First-principles data

## C54 TiSi2 (space group Fddd)
r²SCAN results
distance from silicon to the furthest atom in its first coordination sphere: 2.791 Å

## ordered Ge₀.₅Si₀.₅O₂ (space group Cmmm), +0.8% biaxial strain in the (010) plane
r²SCAN results
distance from silicon to the furthest atom in its first coordination sphere: 1.810 Å
(010) out-of-plane strain: -0.214 %

## ordered Si₀.₅Ge₀.₅ (space group Imm2), at 1 GPa
r²SCAN results
distance from silicon to the furthest atom in its first coordination sphere: 2.415 Å
volumetric strain: -1.255 %

## ordered Sn₀.₁₂₅Si₀.₈₇₅ (space group Amm2), +0.75% uniaxial strain along [001]
r²SCAN results
distance from silicon to the furthest atom in its first coordination sphere: 2.537 Å
mean transverse strain ε_trans: -0.201 %

## Cu₂ZnSiS₂Te₂ (space group C2), -0.75% biaxial strain in the (001) plane
HSE results
distance from silicon to the furthest atom in its first coordination sphere: 2.164 Å
(001) out-of-plane strain: 0.721 %

## beta-NaFeO2-type magnesium silicon nitride, +0.8% biaxial strain in the (001) plane
r²SCAN results
distance from silicon to the furthest atom in its first coordination sphere: 1.767 Å
(001) out-of-plane strain: -0.456 %

## MgCu₂SiSe₄ (space group Pmn2₁)
r²SCAN results
distance from silicon to the furthest atom in its first coordination sphere: 2.301 Å

## ordered Ge₀.₂₅Si₀.₇₅ (space group Cmcm), -1.5% biaxial strain in the (001) plane
r²SCAN results
distance from silicon to the furthest atom in its first coordination sphere: 2.384 Å
(001) out-of-plane strain: 0.744 %

## PbSi₇C₂Ge₆ (space group Imm2), +0.8% uniaxial strain along [001]
r²SCAN results
distance from silicon to the furthest atom in its first coordination sphere: 2.318 Å
mean transverse strain ε_trans: -0.255 %